{"formula": "Ag2Ga2SSe3", "sg": "C2", "xc": "DFT (r2SCAN)", "volume [Å³ per atom]": 24}
{"formula": "Ti6PdSb", "sg": "Pm-3", "case": "Mg_{Ti}, dopant: Mg, 8.33%", "xc": "DFT (PBEsol)", "density of states within about 0.4 eV of the Fermi level [states/eV per atom]": 1.152}
{"formula": "TaCo2B4", "sg": "Immm", "case": "(001) surface, 12.4 Å film", "xc": "HISS", "density of states within about 0.2 eV of the Fermi level [states/eV per atom]": 0.286}
{"formula": "CaGeN", "sg": "P4/nmm", "case": "neutral Ge_{Ca}, supercell of 24 atoms", "xc": "DFT (r2SCAN)", "density of states within about 0.4 eV of the Fermi level [states/eV per atom]": 0.154}
{"formula": "ZrAg4", "sg": "Immm", "case": "(001) facet, 7.3 Å thick", "xc": "SCAN+rVV10", "density of states within about 0.2 eV of the Fermi level [states/eV per atom]": 0.440}
{"formula": "Mg3HfTi2N6", "sg": "C2/m", "case": "(010) facet, 9.2 Å thick", "xc": "DFT (PBEsol)", "surface energy [J/m²]": 2.4}
{"formula": "SrTl", "sg": "Pm-3m", "xc": "hybrid DFT (HSE06)", "density of states within about 0.2 eV of the Fermi level [states/eV per atom]": 0.481, "mean Fermi velocity [10⁵ m/s]": 9.587}
{"formula": "ordered ScTe0.25Se0.75", "sg": "Pmmm", "case": "neutral V_{Sc} (site 1 of 3), vs. pure elements, 32 atoms/cell", "xc": "DFT (r2SCAN)", "formation energy [eV]": 0.0}
{"formula": "diiron silicide", "sg": "P-3m1", "case": "Sb_{Si}, dopant: Sb, 16.7%", "xc": "HISS", "density of states within about 0.4 eV of the Fermi level [states/eV per atom]": 0.253, "spin polarisation near the Fermi level [%]": -34.03, "net spin moment of the cell [μB]": 30.25, "largest spin moment on one atom [μB]": 3.142}
{"formula": "TiPdIn", "sg": "P-62m", "case": "(10-10) facet, 17.6 Å thick", "xc": "hybrid DFT (HSE06)", "density of states within about 0.2 eV of the Fermi level [states/eV per atom]": 0.248, "spin polarisation near the Fermi level [%]": 9.27, "largest spin moment on one atom [μB]": 0.978}
{"formula": "AuAl", "sg": "P4/nmm", "case": "(001) facet, 15.8 Å thick", "xc": "DFT (LDA)", "density of states within about 0.2 eV of the Fermi level [states/eV per atom]": 0.248}
{"formula": "CaCoAsO4F", "sg": "C2/c", "case": "neutral Ca_{Co}, vs. pure elements, 32 atoms/cell", "xc": "r2SCAN+rVV10", "formation energy [eV]": -4.6}
{"formula": "Sr2NiH5", "sg": "I4mm", "case": "(100) facet, 5.2 Å thick", "xc": "SOGGA", "work function [eV]": 2.1}
{"formula": "ZrWCoSi2", "sg": "I-4m2", "xc": "PBEsol+DMFT", "largest lasting moment of a d shell in the paramagnet [μB]": 0.561, "largest instantaneous moment of a d shell [μB]": 1.501}
{"formula": "CaZrAsPO8", "sg": "Cm", "xc": "hybrid DFT (HSE06)", "energy of mixing from CaZrP2O8 and CaZrAs2O8 in the C2/m structure [meV/atom]": 5.305}
{"formula": "Mg4MnNi7", "sg": "Cmm2", "case": "close dopant pair", "xc": "SevenNet-0 (machine-learned potential)", "interaction energy of the pair (negative for attraction) [eV]": 0.319}